According to HSE06 hybrid DFT, SrCO$_3$ in No. 12 has a computed E$_{gap}$ of 6.15 eV.